Computed values

compound, symmetry, functional, result
BaHgPuTe3, P2_1/m, r2SCAN+rVV10, N_5d(EF) of Ba in states/(eV·Ba atom) 0.066; N_5d(EF) of Hg in states/(eV·Hg atom) 0.014; N_6d(EF) of Pu in states/(eV·Pu atom) 0.049; N_5f(EF) of Pu in states/(eV·Pu atom) 0.20; N_5s(EF) of Te in states/(eV·Te atom) 0.002; N_5p(EF) of Te in states/(eV·Te atom) 0.21
CsPO2Cl2, Pnma, HSE06 hybrid DFT, "calculated smallest direct band-gap energy Eg,dir 6.36 eV; calculated band gap with SOC 6.33 eV"
Mn(H2SO4)2(HSO4)2, P21/c, r2SCAN+U+rVV10, minimum hydrogen–oxygen bond distance d_min 1.00 Å; minimum sulfur–oxygen bond distance d_min 1.44 Å; minimum manganese–oxygen bond distance d_min 2.12 Å
KMnBr5, P-1, r2SCAN+U+rVV10, "density of states effective mass for electrons 2.7 mₑ; effective density of states for electrons at T = 300 K 1.1e+20 cm^-3; energy offset of the next same-spin conduction band 0.43 eV; opposite-spin CB edge relative to the overall CB minimum 0.76 eV; hole effective mass mh* 2.6 mₑ; m*_DOS,h 4.8 mₑ"